Calculated properties

orthorhombic RhSi (rhodium silicide) (space group Pnma), Br_i diffusion, Br on the Si site with that atom kicked out in the ground state, at the highest saddle point for 3D diffusion, where Br has 3 Rh and 3 Si neighbors and host Si is off-lattice / r2SCAN / lower vibrational energy ħω of Br perpendicular to the migration path (host atoms fixed) 27 meV / ħω of Br (stiffer of two modes perpendicular to the path, fixed host) 41 meV
tetragonal Al3Ru2 (space group I4/mmm), Br_i diffusion, at the top of the highest barrier on the 3D diffusion pathway, 4 Al and 2 Ru neighboring Br / r2SCAN / lower vibrational energy ħω of Br perpendicular to the migration path (host atoms fixed) 35 meV / ħω of Br (stiffer of two modes perpendicular to the path, fixed host) 43 meV
TiSi2 (space group Cmcm), Br migration by the interstitial mechanism, at rest Br takes a site of Si and pushes that atom out, at the highest saddle for diffusion within the (010) plane, Br next to 8 Si and 2 Ti, host Si displaced off the lattice sites / r2SCAN / lower vibrational energy ħω of Br perpendicular to the migration path (host atoms fixed) 16 meV / ħω of Br (stiffer of two modes perpendicular to the path, fixed host) 31 meV